DFT results

Compound & Symmetry & System & Functional & Remark & Activation energy of diffusion at a fixed vacancy concentration [eV] \\
\hline
VN & P$\bar{6}$m2, hexagonal & Be diffusing by the vacancy mechanism, occupying the V lattice site, associated with a missing V atom & PBEsol on r2SCAN geometries & the same calculation in r2SCAN missed its lab check; a structure wasn't relaxed in its final electronic state & 1.58 \\
TiB$_{2}$ & P6/mmm, hexagonal & Os diffusing by the vacancy mechanism, occupying the Ti lattice site, associated with a missing Ti atom & PBEsol on r2SCAN geometries & the same calculation in r2SCAN missed its lab check; may not be converged with the cell's size & 5.25 \\